Calculated properties

AgAuAl2Se4 (I-4) / DFT (r2SCAN) / cell volume per atom 24.4 A^3/atom
MgFe2B2 (I4/mmm) / DFT (r2SCAN) / cell volume per atom 10.0 A^3/atom